Simulation summary

## ZnAgPdBa in No. 160, (11-20) slab, 6.7 Å thick film
MACE-MPA-0 (machine-learned potential) results
surface energy: 0.61 J/m²

## RuO2 in P42/mnm, (100) surface, 11.2 Å film
PET-OMAD-S (machine-learned potential) results
surface energy: 1.71 J/m²